PBEsol run on Ru3Cu (Pmm2) finished: ΔHf = 0.24 eV per atom
revTPSS run on Mg2Cd3S3Te2 (R3m) (remark: doubtful: it includes the strain energy of another functional's geometry) finished: ΔHf = -0.73 eV per atom